- monoclinic ZrO2 (#14), point defect Ni_Zr, in its lowest form at each charge: DD-r2SCAN (remark: the supercell may bias an open shell's anisotropy; not checked against measurements) dE_f/dε_∥ ((001) biaxial strain, tension positive, charge state -2, EF = E_VBM) -30 meV/%, strain coefficient of the formation energy for uniaxial stress along [100], tension positive, charge state q = -2, EF = VBM -90 meV/%
- monoclinic HfO2 (P21/c), Ta on Hf's site, in its lowest form at each charge: HSE06 (remark: the supercell may bias an open shell's anisotropy; not checked against measurements) slope of the defect formation energy versus biaxial strain in the (001) plane (tensile positive) for charge state 0 45 meV/%, strain derivative of the defect formation energy under uniaxial tension along [100], charge state 0 8 meV/%
- α-quartz GeO2, point defect N_O, in its lowest form at each charge: HSE06 (remark: the supercell may bias an open shell's anisotropy; not checked against measurements) slope of the defect formation energy versus biaxial strain in the (001) plane (tensile positive) for charge state 0 -7 meV/%, dE_f/dε for uniaxial stress ∥ [100] (ε > 0 in tension, q = 0, min. over orientations) -14 meV/%, rate of change of the formation energy with uniaxial-stress tensile strain along [100], q = 0, highest value over orientations 5 meV/%
- low quartz (SiO2), point defect Ag_Si, in its lowest form at each charge: HSEsol (remark: the supercell may bias an open shell's anisotropy; not checked against measurements) dE_f/dε_∥ ((001) biaxial strain, tension positive, charge state -2, EF = E_VBM) -106 meV/%, dE_f/dε for uniaxial stress ∥ [100] (ε > 0 in tension, q = -2, EF = E_VBM, min. over orientations) -58 meV/%, maximum strain derivative of the defect formation energy over orientations, uniaxial tension along [100], charge state -2, Fermi level at the VBM -25 meV/%
- monoclinic InGaZnO4 (#10), Al_Zn-Li_Zn pair, with its cations ordered, in its lowest form at each charge: HSE06 (remark: the supercell may bias an open shell's anisotropy; not checked against measurements) dE_f/dε_∥ ((001) biaxial strain, tension positive, charge state +1, EF = E_VBM) 137 meV/%, strain coefficient of the formation energy for uniaxial stress along [100], tension positive, charge state q = +1, EF = VBM 31 meV/%
- β-Si3N4 (#176), point defect Cr_Si, in its lowest form at each charge: HSE06 (remark: the supercell may bias an open shell's anisotropy; not checked against measurements) dE_f/dε_∥ ((001) biaxial strain, tension positive, charge state -1, EF = E_VBM) -103 meV/%, dE_f/dε for uniaxial stress ∥ [100] (ε > 0 in tension, q = -1, EF = E_VBM, min. over orientations) -53 meV/%, maximum strain derivative of the defect formation energy over orientations, uniaxial tension along [100], charge state -1, Fermi level at the VBM -11 meV/%
- bixbyite In2O3, point defect Cr_In, in its lowest form at each charge: DD-r2SCAN (remark: the supercell may bias an open shell's anisotropy; not checked against measurements) minimum dE_f/dε over defect orientations for biaxial tensile strain in the (001) plane, q = +1, EF at the VBM 105 meV/%, (dE_f/dε_∥)_max over orientations, (001) biaxial strain, tension positive, q = +1, EF = E_VBM 121 meV/%, dE_f/dε for uniaxial stress ∥ [110] (ε > 0 in tension, q = +1, EF = E_VBM, min. over orientations) 32 meV/%, maximum strain derivative of the defect formation energy over orientations, uniaxial tension along [110], charge state +1, Fermi level at the VBM 41 meV/%
- theta-Al2O3, Si_Al-V_O pair, in its lowest form at each charge: r2SCAN (remark: the supercell may bias an open shell's anisotropy; not checked against measurements) slope of the defect formation energy versus biaxial strain in the (001) plane (tensile positive) for charge state 0 71 meV/%, strain derivative of the defect formation energy under uniaxial tension along [100], charge state 0 -36 meV/%
- tetragonal HfSiO4 (#141), point defect La_Hf, in its lowest form at each charge: HSEsol (remark: the supercell may bias an open shell's anisotropy; not checked against measurements) dE_f/dε_∥ ((001) biaxial strain, tension positive, charge state +1, EF = E_VBM) -288 meV/%, dE_f/dε for uniaxial stress ∥ [100] (ε > 0 in tension, q = +1, EF = E_VBM, min. over orientations) -138 meV/%, maximum strain derivative of the defect formation energy over orientations, uniaxial tension along [100], charge state +1, Fermi level at the VBM -134 meV/%
- β-Ga2O3, point defect Cr_Ga, in its lowest form at each charge: DD-r2SCAN (remark: the supercell may bias an open shell's anisotropy; not checked against measurements) dE_f/dε_∥ ((001) biaxial strain, tension positive, charge state +1, EF = E_VBM) 51 meV/%, strain coefficient of the formation energy for uniaxial stress along [100], tension positive, charge state q = +1, EF = VBM 21 meV/%
- hexagonal La2O3, point defect C_La, in its lowest form at each charge: HSE06 (remark: the same atoms are lower as another defect; the supercell may bias an open shell's anisotropy; not checked against measurements) dE_f/dε_∥ ((001) biaxial strain, tension positive, charge state -3, EF = E_VBM) -231 meV/%, dE_f/dε for uniaxial stress ∥ [100] (ε > 0 in tension, q = -3, EF = E_VBM, min. over orientations) -84 meV/%, maximum strain derivative of the defect formation energy over orientations, uniaxial tension along [100], charge state -3, Fermi level at the VBM -6 meV/%
- orthorhombic Si2N2O (#36), point defect Ni_Si, in its lowest form at each charge: HSE06 (remark: the supercell may bias an open shell's anisotropy; not checked against measurements) dE_f/dε_∥ ((001) biaxial strain, tension positive, charge state -2, EF = E_VBM) -229 meV/%, strain coefficient of the formation energy for uniaxial stress along [100], tension positive, charge state q = -2, EF = VBM -131 meV/%
- rutile SnO2, point defect In_Sn, in its lowest form at each charge: HSE06 (remark: the supercell may bias an open shell's anisotropy; not checked against measurements) dE_f/dε_∥ ((001) biaxial strain, tension positive, charge state +1, EF = E_VBM) -97 meV/%, strain coefficient of the formation energy for uniaxial stress along [100], tension positive, charge state q = +1, EF = VBM -20 meV/%
- MgO (Fm-3m), Pd on Mg's site, in its lowest form at each charge: DD-r2SCAN (remark: the supercell may bias an open shell's anisotropy; not checked against measurements) minimum dE_f/dε over defect orientations for biaxial tensile strain in the (001) plane, q = -1, EF at the VBM -210 meV/%, (dE_f/dε_∥)_max over orientations, (001) biaxial strain, tension positive, q = -1, EF = E_VBM -79 meV/%, dE_f/dε for uniaxial stress ∥ [110] (ε > 0 in tension, q = -1, EF = E_VBM, min. over orientations) -99 meV/%, maximum strain derivative of the defect formation energy over orientations, uniaxial tension along [110], charge state -1, Fermi level at the VBM -37 meV/%
- cuprite (Cu2O), point defect Zn_Cu, in its lowest form at each charge: DD-r2SCAN (remark: the supercell may bias an open shell's anisotropy; not checked against measurements) lowest (most negative or least positive) strain derivative of the formation energy among defect orientations, (001) biaxial tension, q = 0 -22 meV/%, maximum dE_f/dε over defect orientations for biaxial tensile strain in the (001) plane, charge state 0 8 meV/%, dE_f/dε for uniaxial stress ∥ [110] (ε > 0 in tension, q = 0, min. over orientations) -14 meV/%, rate of change of the formation energy with uniaxial-stress tensile strain along [110], q = 0, highest value over orientations 7 meV/%